Computed values

compound & theory & remark & result \\
\hline
AlInP₂ (112) [zincblende (110)] on top of Bi₂MoO₆ (100) & r²SCAN+rVV10 with HSE06 band edges & - & valence band offset of AlInP₂ with respect to Bi₂MoO₆ 2.13 eV; conduction band offset of AlInP₂ with respect to Bi₂MoO₆ 1.28 eV \\
Cd0.25Zn0.75O/ZnO on ZnO(0001) & HSE06 + spin-orbit coupling & - & conduction band offset of ZnO with respect to Cd₀.₂₅Zn₀.₇₅O 0.550 eV; calculated band gap Eg of Cd₀.₂₅Zn₀.₇₅O 1.862 eV; calculated band gap Eg of ZnO 2.472 eV \\
NiSb₂/SiGe (100) interface & r2SCAN & - & interfacial energy per unit area (γ_int) 0.76 J/m^2 \\
MgGeAs₂ (110) on top of AgGaSe₂ (110), coincidence cell 3 & HSE06 & this method missed its lab check & valence band offset of MgGeAs₂ with respect to AgGaSe₂ 0.38 eV; conduction band offset of MgGeAs₂ with respect to AgGaSe₂ 0.51 eV \\
HoRh (110)/InBr (010) stack & r²SCAN+rVV10 with HSE06 band edges & this method failed a lab check: a barrier's change between two metals on one substrate; 4f levels left out & ΦBn 0.09 eV; ΦBp 1.22 eV \\
ScSb on β-Ga2O3(001) & r²SCAN with HSE06 band edges & this method failed its lab check & ΦBn -0.08 eV; ΦBp 4.26 eV \\
Sc₅Ge₃ (0001) grown on Te₂O₅ (100) & r²SCAN+rVV10 & - & minimum interfacial distance 1.88 Å; interface dipole -3.80 eV \\
SiO₂(amorphous)/HfO₂(largely crystalline) with a layer of 50% P–50% W mixed oxide & r2SCAN & a learned potential made the glass & thickness increment Δt 4.156 Å; formation energy per cation from the crystalline oxide -0.306 eV \\
ScAlN₂ (010) [wurtzite (10-10)] grown on SrZrN₂ (101̄4) & r²SCAN+rVV10 & - & separation work 1.48 J/m^2; minimum interfacial distance 2.28 Å; interface dipole 0.57 eV \\
CuGaSe₂ (101) on top of cubic GeTe (110) & r²SCAN+rVV10 with HSE06 band edges & - & valence band offset of CuGaSe₂ with respect to GeTe -0.97 eV; conduction band offset of CuGaSe₂ with respect to GeTe 0.11 eV \\
CuInS₂ (110) on top of AlAs (110) & r²SCAN+rVV10 & - & valence band offset of CuInS₂ with respect to AlAs 0.29 eV \\
TbTe (100) grown on hexagonal CdSe (101̄0) & r²SCAN+rVV10 & this method failed a lab check: work of separation & separation work 0.58 J/m^2 \\
tetragonal BaTiO₃ (110) grown on Ca₃PN (110) & r²SCAN+rVV10 & - & separation work 0.87 J/m^2; minimum interfacial distance 2.20 Å; interface dipole 1.29 eV \\
Ba on F-terminated diamond(001) & r2SCAN & - & interfacial energy per unit area (γ_int) -4.07 J/m^2 \\
interface of SrZrO₃ with BaZrO₃ on a (001) LaInO₃ substrate & a dielectric-dependent hybrid + spin-orbit coupling & - & valence band offset of SrZrO₃ with respect to BaZrO₃ -0.137 eV; calculated band gap Eg of SrZrO₃ 5.917 eV; calculated band gap Eg of BaZrO₃ 5.265 eV \\
RuAl (110) on a LaAlO₃ (101̄0) (rhombohedral perovskite structure) substrate & r²SCAN+rVV10 with HSE06 band edges & - & ΦBn 1.99 eV \\